Task: estimate the linear response in PBEsol result for CdSc8S4 in I4/m.
Answer: dimensionless e-ph coupling constant 0.39

Task: estimate the linear response in r2SCAN result for Pd3NiSi4 in P21/m.
Answer: dimensionless e-ph coupling constant 0.35